Calculated properties

Crystal; Symmetry; Method; Remark; Energy of formation [eV/atom]
Ti3Fe3B; Fd-3m; PBE; -; -0.27
CdZn₄S₅; I-4m2; PBE; -; -0.79
TaSnSe4; P-3m1; LDA; doubtful: it includes the strain energy of another functional's geometry; -0.52
HfTaNb₄N₆; P3m1; PBE; -; -1.20
CsRbV₂F₁₀; Pmc2₁; PBE+U; -; -3.17
TaVN₂; P-6; AM05; doubtful: it includes the strain energy of another functional's geometry; -1.14
Mg2GeTiO6; Cc; PBE; -; -2.52
NbTiGe₂; Cmmm; vdW-DF-C09; -; -0.40
AgCo2Sn; Pmm2; PBEsol; -; 0.22
MgNiMn3O8; R-3m; PBE+U; -; -1.95
Sn2CGe; P3m1; LDA; doubtful: it includes the strain energy of another functional's geometry; 0.69
Al₂SeTe₂; R-3m; PBE+D3(BJ); -; -0.43
InGaSe3; I4/mcm; PBEsol; -; -0.09
LuAgSb₄O₁₂; P-1; vdW-DF-C09; doubtful: it includes the strain energy of another functional's geometry; -1.54
Hf₂Ta; P3m1; PET-MAD-S 1.6 (machine-learned potential); -; 0.12
Cd₅HgS₆; P3m1; PBE; doubtful: it includes the strain energy of another functional's geometry; -0.55